Computed values

[GGA-PBE] Zr2As3PS12 (space group Pm, monoclinic): density = 2.695 g cm⁻³, nearest-neighbor distance averaged over all atoms = 2.186 Å, a-axis lattice constant = 7.146 Å, cell parameter along the b axis = 9.626 Å, lattice parameter c = 7.374 Å, conventional-cell β = 91.56 degrees
[GGA-PBE] RuRh2Al3 (space group P-3m1, trigonal): density = 7.975 g cm⁻³, nearest-neighbor distance averaged over all atoms = 2.591 Å, a-axis lattice constant = 4.239 Å, lattice parameter c = 5.189 Å, average nearest-neighbor distance around Ru (CN = 8) = 2.591 Å, average nearest-neighbor distance around Rh (CN = 8) = 2.598 Å
[r²SCAN] KPb2 (space group Fd-3m, cubic) (remark: doubtful: the k-mesh, or the interpolation on it, may be too coarse): density = 7.199 g cm⁻³, nearest-neighbor distance averaged over all atoms = 3.523 Å, a-axis lattice constant = 9.424 Å, average nearest-neighbor distance around Pb (CN = 6) = 3.332 Å
[GGA-PBEsol] cesium hexafluorogermanate (space group P-3m1, trigonal): density = 4.671 g cm⁻³, nearest-neighbor distance averaged over all atoms = 2.107 Å, a-axis lattice constant = 6.094 Å, lattice parameter c = 5.001 Å, average nearest-neighbor distance around Cs (CN = 12) = 3.152 Å; vs experimental value: Cs2GeF6 (Fm-3m): density = 4.1 g/cm³ (298 K)
[GGA-PBE] NaBiZr2O6 (space group C2/m, monoclinic): density = 4.942 g cm⁻³, nearest-neighbor distance averaged over all atoms = 2.063 Å, a-axis lattice constant = 11.29 Å, cell parameter along the b axis = 5.782 Å, lattice parameter c = 5.711 Å, conventional-cell β = 113.0 degrees
[LDA] TaZrNb2W2 (space group Pmma, orthorhombic): density = 12.84 g cm⁻³, nearest-neighbor distance averaged over all atoms = 2.791 Å, a-axis lattice constant = 5.354 Å, cell parameter along the b axis = 5.288 Å, lattice parameter c = 7.544 Å, average nearest-neighbor distance around Ta (CN = 16) = 3.147 Å
[LDA] Mg3Al3Cd (space group Cm, monoclinic): density = 3.378 g cm⁻³, nearest-neighbor distance averaged over all atoms = 2.906 Å, a-axis lattice constant = 9.644 Å, cell parameter along the b axis = 2.981 Å, lattice parameter c = 9.133 Å, conventional-cell β = 94.46 degrees
[GGA-PBEsol] NaLi2AgCl4 (space group R3m): density = 3.170 g cm⁻³, nearest-neighbor distance averaged over all atoms = 2.636 Å, a-axis lattice constant = 3.745 Å, lattice parameter c = 37.07 Å, average nearest-neighbor distance around Li (CN = 6) = 2.587 Å, average nearest-neighbor distance around Na (CN = 6) = 2.746 Å
[GGA-PBE] Fe2Co2PdPtMnNi (space group R3m, rhombohedral): density = 10.30 g cm⁻³, nearest-neighbor distance averaged over all atoms = 2.523 Å, a-axis lattice constant = 2.700 Å, lattice parameter c = 49.37 Å, average nearest-neighbor distance around Ni (CN = 12) = 2.641 Å, average nearest-neighbor distance around Mn (CN = 12) = 2.659 Å
[PBE+D3(BJ)] ordered Hf0.75Zr0.25Se2 (space group P-3m1, trigonal): density = 7.177 g cm⁻³, nearest-neighbor distance averaged over all atoms = 2.668 Å, a-axis lattice constant = 7.444 Å, lattice parameter c = 6.068 Å, average nearest-neighbor distance around Hf (CN = 6) = 2.667 Å, average nearest-neighbor distance around Zr (CN = 6) = 2.685 Å
[GGA-PBEsol] Al3In (space group Pm-3m): density = 4.378 g cm⁻³, nearest-neighbor distance averaged over all atoms = 2.972 Å, a-axis lattice constant = 4.203 Å, average nearest-neighbor distance around Al (CN = 12) = 2.972 Å, average nearest-neighbor distance around In (CN = 12) = 2.972 Å
[GGA-PBEsol] Mn5Pt3Ni4 (space group Pm, monoclinic) (remark: not the ground state): density = 12.08 g cm⁻³, nearest-neighbor distance averaged over all atoms = 2.538 Å, a-axis lattice constant = 5.227 Å, cell parameter along the b axis = 3.689 Å, lattice parameter c = 8.159 Å, conventional-cell β = 107.0 degrees
[GGA-PBEsol] ZrVTe3S5 (space group P1, triclinic): density = 5.178 g cm⁻³, nearest-neighbor distance averaged over all atoms = 2.467 Å, a-axis lattice constant = 5.702 Å, cell parameter along the b axis = 5.944 Å, lattice parameter c = 6.490 Å, average nearest-neighbor distance around Te (CN = 3) = 2.746 Å
[GGA-PBEsol] Li2SO (space group P63mc, hexagonal): density = 2.132 g cm⁻³, nearest-neighbor distance averaged over all atoms = 2.018 Å, a-axis lattice constant = 3.618 Å, lattice parameter c = 8.513 Å, avg. NN distance (O) = 1.752 Å, avg. NN distance (S) = 1.752 Å
[GGA-PBEsol] scheelite-type BaWO4 (space group I41/a): density = 6.486 g cm⁻³, nearest-neighbor distance averaged over all atoms = 1.942 Å, a-axis lattice constant = 5.605 Å, lattice parameter c = 12.55 Å, average nearest-neighbor distance around Ba (CN = 8) = 2.736 Å; vs experimental value: density = 6.35 g/cm³ (tetragonal), a = 5.6, c = 12.639 Å (H0_4 type, tetragonal, X-ray diffraction)
[GGA-PBE] Mn3ZnF8 (space group P2/m, monoclinic): density = 3.966 g cm⁻³, nearest-neighbor distance averaged over all atoms = 2.113 Å, a-axis lattice constant = 4.916 Å, cell parameter along the b axis = 3.305 Å, lattice parameter c = 9.849 Å, conventional-cell β = 90.25 degrees
[GGA-PBE] ordered Na0.25Li0.75F (space group Pm-3m, cubic): density = 2.538 g cm⁻³, nearest-neighbor distance averaged over all atoms = 2.140 Å, a-axis lattice constant = 4.280 Å, average nearest-neighbor distance around Li (CN = 6) = 2.140 Å, average nearest-neighbor distance around Na (CN = 6) = 2.140 Å
[GGA-PBEsol] HfZr2Si3N8 (space group P1, triclinic): density = 5.700 g cm⁻³, nearest-neighbor distance averaged over all atoms = 1.807 Å, a-axis lattice constant = 5.726 Å, cell parameter along the b axis = 5.751 Å, lattice parameter c = 5.755 Å, average nearest-neighbor distance around Zr (CN = 4) = 2.100 Å
[r²SCAN] In3AlN4 (space group Cm): density = 6.268 g cm⁻³, nearest-neighbor distance averaged over all atoms = 2.006 Å, a-axis lattice constant = 11.10 Å, cell parameter along the b axis = 6.866 Å, lattice parameter c = 8.117 Å, conventional-cell β = 132.9 degrees
[GGA-PBE] Cd3ZnTe2Se2 (space group Cmm2, orthorhombic): density = 5.424 g cm⁻³, nearest-neighbor distance averaged over all atoms = 2.636 Å, a-axis lattice constant = 8.886 Å, cell parameter along the b axis = 8.944 Å, lattice parameter c = 6.285 Å, average nearest-neighbor distance around Se (CN = 4) = 2.668 Å
[GGA-PBE] Na2ClF (space group P4/mmm, tetragonal): density = 2.228 g cm⁻³, nearest-neighbor distance averaged over all atoms = 2.640 Å, average nearest-neighbor distance around F (CN = 6) = 2.655 Å, average nearest-neighbor distance around Cl (CN = 6) = 2.655 Å
[GGA-PBE] AlInGa4Sb6 (space group Cm): density = 5.125 g cm⁻³, nearest-neighbor distance averaged over all atoms = 2.703 Å, a-axis lattice constant = 7.698 Å, cell parameter along the b axis = 13.34 Å, lattice parameter c = 7.704 Å, conventional-cell β = 109.5 degrees
[r²SCAN] thiogallate-type cadmium aluminum selenide: density = 4.389 g cm⁻³, nearest-neighbor distance averaged over all atoms = 2.437 Å, a-axis lattice constant = 5.820 Å, lattice parameter c = 10.77 Å, average nearest-neighbor distance around Al (CN = 4) = 2.401 Å; vs experimental value: density = 4.54 g/cm³ (defect chalcopyrite), a = 5.73, c = 10.6 Å (defect chalcopyrite, 298 K)
[r²SCAN+D3(BJ)] HfPt2SeS4Te (space group Cm, monoclinic): density = 7.624 g cm⁻³, nearest-neighbor distance averaged over all atoms = 2.449 Å, a-axis lattice constant = 18.36 Å, cell parameter along the b axis = 3.629 Å, lattice parameter c = 5.914 Å, conventional-cell β = 92.80 degrees